DFT results

Q: What does DFT (r2SCAN) give for ordered W1.5Mo1.5Al in R32?
A: The room-temperature resistivity is 25.7 μΩ-cm.

Q: What does DFT (PBEsol) give for Zr3HfN4 in Pmm2?
A: The room-temperature resistivity is 15.2 μΩ-cm.